In₆Al₂O [Fm3̄m] | MACE-MPA-0 (machine-learned potential) | lowest optical phonon at the zone centre (negative if imaginary): -58.91 cm⁻¹
K₆OSe₂ [P3̄m1], +4.5% shear strain between [1-100] and [0001] | DSH | theoretical smallest direct gap: 3.827 eV | median energy of the optical transitions: 8.026 eV
MgZn3S3Te [P3m1], +4.5% shear strain between [0001] and [1-100] | LDA | theoretical band gap: 0.39 eV
GaTlF6 [R-3] | TM | mean electron mass: 0.53 electron masses
AlGaS2 [Cm] | SevenNet-l3i5+D3(BJ) (machine-learned potential) (remark: without LO-TO splitting) | top optical phonon: 421 cm⁻¹
IrSnTe [P2₁/c] | PBEsol | theoretical band gap: 0.51 eV
C9H6FNO3Se [P-1] | r2SCAN+D3(BJ)-ATM | static permittivity: 3.6
La2Mn2Al2C [C2/m], spins alternating (010) planes | PBEsol | theoretical band gap: 0.00 eV
MoWB [P4/mbm] | PBEsol | density of states within about 0.4 eV of the Fermi level: 0.584 states/eV per atom | shear modulus (Hill average): 162.1 GPa | Young's modulus (Hill average): 417.7 GPa | elastic constant C11: 551.6 GPa | elastic constant C12: 197.2 GPa | elastic constant C13: 239.9 GPa
AgBi2 [P-3m1], on the lattice of HgBi2 | HSE06 (remark: doubtful: it relaxed to a cell whose proportions differ from the given one's by over 8%) | density of states within about 0.2 eV of the Fermi level: 0.446 states/eV per atom | mean Fermi velocity: 8.212 10⁵ m/s
TbNiC₂ [Amm2] | PBEsol+U | net moment: 1.54 μB per atom
C₁₆H₁₀ZnN₄S₄ [C2], +2% biaxial strain in the (010) plane, other dimensions held | HSE06+D3(BJ) | theoretical band gap: 3.64 eV
AuNiPd₂ [P3m1] | LDA | net moment: 0.28 μB per atom
Au5In [R32] | HSE06 | energy of formation: -0.10 eV per atom
CoPt [P3̄m1], -0.5% biaxial strain in the (0001) plane | LDA (remark: doubtful) | magnetocrystalline anisotropy (positive for an easy axis): 0.128 meV/atom | magnetocrystalline anisotropy per volume (positive for an easy axis): 1.584 MJ/m³ [lab value: unstrained CoPt (L1_0): magnetic anisotropy constant 4.9 MJ/m³ (298 K, uniaxial constant Ku)]
Ca₂MnRh₃ [R3̄m] | N12 (remark: doubtful: it includes the strain energy of another functional's geometry) | energy of formation: -0.24 eV per atom